Q: What does LAK on r2SCAN geometries give for an O atom (bonded to 1 In, 1 Ga and 1 Zn; to 2 In, 1 Ga and 1 Zn without the defect; 2.82 Å from the defect) at an O vacancy holding two H (charge 0; as two H on metals; the missing O was bonded to 2 In and 1 Ga; nearest metals Ga at 1.8 Å, In at 2.3 Å, In at 2.4 Å, Ga at 3.2 Å and Ga at 3.4 Å) in low-density a-InGaZnO₄ model with ρ = 5.24 g·cm⁻³ (remark: such values missed their lab check; a learned potential made the glass)?
A: The nuclear quadrupole coupling constant C_Q of ¹⁷O is -2.81 MHz.

Task: estimate the HSE06 on r2SCAN geometries result for an O atom (bonded to 3 Ga; 2.25 Å from the defect) at interstitial H (charge +1; as a hydroxyl; nearest metals Ga at 2.3 Å, Zn at 2.5 Å, Ga at 2.5 Å, Ga at 2.5 Å and Zn at 2.8 Å) in amorphous In-Ga-Zn oxide (In:Ga:Zn = 1:4:1) (remark: such values missed their lab check; a learned potential made the glass).
Answer: nuclear quadrupole coupling constant C_Q of ¹⁷O 4.02 MHz

Q: What does HSE06 on r2SCAN geometries give for an O atom (bonded to 2 In and 2 Zn at 1.96 to 2.29 Å) in amorphous In-Ga-Zn oxide (In:Ga:Zn = 1:1:2) (defect-free, quenched sample 5) (remark: such values missed their lab check; a learned potential made the glass)?
A: The nuclear quadrupole coupling constant C_Q of ¹⁷O is 1.46 MHz.

Q: What does HSE06 on r2SCAN geometries give for an O atom (bonded to 1 In, 1 Ga and 2 Zn; 3.88 Å from the defect) at interstitial H (charge +1; as a hydroxyl; nearest metals In at 2.5 Å, In at 2.7 Å, In at 2.7 Å, In at 2.7 Å and Zn at 2.7 Å) in amorphous In-Ga-Zn oxide (In:Ga:Zn = 2:2:1) (remark: such values missed their lab check; a learned potential made the glass; includes a lasting rearrangement of the glass)?
A: The nuclear quadrupole coupling constant C_Q of ¹⁷O is 3.36 MHz.

Task: estimate the r2SCAN with semicore states result for an O atom (bonded to 1 In, 2 Ga and 1 Zn at 1.91 to 2.14 Å) in amorphous In-Ga-Zn oxide (In:Ga:Zn = 4:1:1) (defect-free, quenched sample 4) (remark: such values missed their lab check; a learned potential made the glass).
Answer: nuclear quadrupole coupling constant C_Q of ¹⁷O 1.74 MHz

Q: What does HSE06 on r2SCAN geometries give for an O atom (bonded to 3 Ga; 3.14 Å from the defect) at an O vacancy (charge 0; the missing O was bonded to 3 Ga; nearest metals Ga at 1.3 Å, Ga at 1.8 Å, Ga at 1.9 Å, Ga at 3.2 Å and Ga at 3.4 Å) in amorphous Ga2O3 (remark: such values missed their lab check; a learned potential made the glass; includes a lasting rearrangement of the glass)?
A: The nuclear quadrupole coupling constant C_Q of ¹⁷O is 5.66 MHz.

Task: estimate the LAK on r2SCAN geometries result for an O atom (bonded to 1 In and 3 Zn; 2.70 Å from the defect) at interstitial H (charge -1; as a hydroxyl; nearest metals Zn at 2.4 Å, Zn at 2.5 Å, Zn at 2.6 Å, Zn at 2.6 Å and Zn at 2.7 Å) in amorphous indium zinc oxide with an atomic In:Zn ratio of 1:3 (remark: such values missed their lab check; a learned potential made the glass; it may ionize in a larger cell; metals trap two of the electrons, and in HSE06 such forms are almost never as stable as charge +1).
Answer: nuclear quadrupole coupling constant C_Q of ¹⁷O -1.56 MHz

Q: What does LAK on r2SCAN geometries give for an O atom (bonded to 1 In, 1 Ga and 1 Zn; 2.70 Å from the defect) at an O vacancy holding one H (charge -1; as H on metal; the missing O was bonded to 1 In, 1 Ga and 2 Zn; nearest metals Zn at 1.9 Å, Ga at 1.9 Å, In at 2.2 Å, Zn at 2.3 Å and Zn at 3.4 Å) in non-crystalline In–Ga–Zn oxide with [In]:[Ga]:[Zn] = 5:1:6 (remark: such values missed their lab check; a learned potential made the glass; it may ionize in a larger cell; metals trap two of the electrons, and in HSE06 such forms are almost never as stable as charge +1)?
A: The nuclear quadrupole coupling constant C_Q of ¹⁷O is 3.20 MHz.

Task: estimate the r2SCAN meta-GGA result for an O atom (bonded to 2 In and 1 Ga; to 2 In and 2 Ga without the defect; 3.82 Å from the defect) at an O vacancy (charge +2; the missing O was bonded to 1 In, 2 Ga and 1 Zn; nearest metals Ga at 2.1 Å, Ga at 2.2 Å, In at 2.7 Å, Ga at 3.0 Å and Zn at 3.1 Å) in non-crystalline In–Ga–Zn oxide with [In]:[Ga]:[Zn] = 2:1:1 (remark: such values missed their lab check; a learned potential made the glass; includes a lasting rearrangement of the glass).
Answer: nuclear quadrupole coupling constant C_Q of ¹⁷O 3.71 MHz and electric-field-gradient (EFG) asymmetry η 0.58

Q: What does r2SCAN meta-GGA give for an O atom (bonded to 2 In, 1 Ga and 1 Zn; 3.42 Å from the defect) at an O vacancy holding one H (charge +1; as H on metal; the missing O was bonded to 1 In and 3 Zn; nearest metals Zn at 2.0 Å, Zn at 2.1 Å, Zn at 2.4 Å, In at 2.5 Å and In at 3.0 Å) in non-crystalline In–Ga–Zn oxide with [In]:[Ga]:[Zn] = 3:1:1 (remark: such values missed their lab check; a learned potential made the glass)?
A: The nuclear quadrupole coupling constant C_Q of ¹⁷O is 2.44 MHz and the electric-field-gradient (EFG) asymmetry η is 0.19.

Q: What does r2SCAN meta-GGA give for an O atom (bonded to 3 Ga; 4.00 Å from the defect) at interstitial H (charge -1; as a hydroxyl; nearest metals Zn at 2.5 Å, Ga at 2.6 Å, Zn at 2.6 Å, Zn at 2.6 Å and Zn at 2.6 Å) in amorphous gallium zinc oxide with an atomic Ga:Zn ratio of 1:1 (remark: such values missed their lab check; a learned potential made the glass; it may ionize in a larger cell; metals trap two of the electrons, and in HSE06 such forms are almost never as stable as charge +1; includes a lasting rearrangement of the glass)?
A: The nuclear quadrupole coupling constant C_Q of ¹⁷O is 5.82 MHz and the electric-field-gradient (EFG) asymmetry η is 0.29.

Task: estimate the HSE06 on r2SCAN geometries result for an O atom (bonded to 3 In and 1 Zn; 2.66 Å from the defect) at an O vacancy (charge 0; the missing O was bonded to 3 In and 1 Ga; nearest metals Ga at 1.6 Å, In at 1.9 Å, In at 2.4 Å, In at 2.4 Å and Ga at 3.5 Å) in non-crystalline In–Ga–Zn oxide with [In]:[Ga]:[Zn] = 2:1:2 (remark: such values missed their lab check; a learned potential made the glass).
Answer: nuclear quadrupole coupling constant C_Q of ¹⁷O -1.93 MHz